First-principles data

[DFT (PBE)] NbZrO4 (P-4m2, no. 115), -0.5% biaxial strain in the (110) plane: a = 3.590 Å, unit-cell edge length c = 5.151 Å, ρ_calc = 6.207 g/cm3, average nearest-neighbor distance ⟨dNN⟩ = 2.060 Å, d_min(O–first shell) = 2.045 Å, distance from oxygen to the furthest atom in its first coordination sphere = 2.074 Å
[DFT (PBEsol)] Ru4GeSi3 (R3, no. 146): a = 6.657 Å, unit-cell edge length c = 8.254 Å, ρ_calc = 8.824 g/cm3, average nearest-neighbor distance ⟨dNN⟩ = 2.397 Å, d_min(Ge–first shell) = 2.424 Å, distance from germanium to the furthest atom in its first coordination sphere = 2.946 Å
[DFT (PBE)] FePt2Ni (P4/mmm, no. 123): a = 3.864 Å, unit-cell edge length c = 3.683 Å, ρ_calc = 15.24 g/cm3, average nearest-neighbor distance ⟨dNN⟩ = 2.669 Å, d_min(Ni–first shell) = 2.669 Å, distance from nickel to the furthest atom in its first coordination sphere = 2.732 Å [observed: a = 3.871, c = 3.635 Å (ferronickelplatinum), density = 15.39 g/cm³ (ferronickelplatinum)]
[DFT (r2SCAN)] TaNb5Mo6Al4 (C2, no. 5), -1.2% biaxial strain in the (001) plane: a = 7.060 Å, unit-cell edge length b = 7.076 Å, unit-cell edge length c = 10.22 Å, ρ_calc = 8.643 g/cm3, average nearest-neighbor distance ⟨dNN⟩ = 2.575 Å, d_min(Ta–first shell) = 2.570 Å